Simulation summary

Q: What does DFT-PBEsol give for Co3Ni3P2As4 (space group Cm, No. 8) (+0.8% biaxial strain in the (010) plane)?
A: The lattice parameter a is 18.50 Å, the lattice parameter b is 3.358 Å, the unit-cell parameter c is 5.015 Å, the density is 7.618 g/cm3, the mean nearest-neighbour distance is 2.241 Å and the shortest As–neighbor distance in the first coordination shell is 2.259 Å.

Q: What does MACE-MPA-0 (machine-learned potential) give for Hf2ZrSiO8 (space group Pmm2, No. 25)?
A: The E_form is -3.13 eV/atom.

Q: What does DFT-PBE give for In2AsSb (space group P-4m2, No. 115)?
A: The volume is 33.0 A^3/atom.

Q: What does DFT-PBEsol give for Ga4AlAs5 (space group I-4, No. 82)?
A: The density is 4.969 g/cm3, the mean nearest-neighbour distance is 2.453 Å, the lattice parameter a is 8.959 Å, the unit-cell parameter c is 5.666 Å and the As-site bond length averaged over the 4 nearest neighbours is 2.454 Å.

Task: estimate the r2SCAN+rVV10 result for WMoSiN (space group Pmm2, No. 25).
Answer: mean density of states in a window of roughly ±0.2 eV centred on EF 0.400 states/eV per atom and mean Fermi velocity ⟨vF⟩ 3.858 10⁵ m/s

Task: estimate the SevenNet-0 (machine-learned potential) result for PtS (space group P4_2/mmc, No. 131) (+2% biaxial strain in the (001) plane).
Answer: frequency of the lowest Γ-point optical mode (negative values denote imaginary frequencies) 71.91 cm^-1

Task: estimate the DFT (LDA) result for a two-dimensional crystal of CrCl3.
Answer: CBM depth below vacuum 4.98 eV

Task: estimate the DFT-PBEsol result for Si6CGe5 (space group P3m1, No. 156) (-1.5% biaxial strain in the (0001) plane).
Answer: volume 19.1 A^3/atom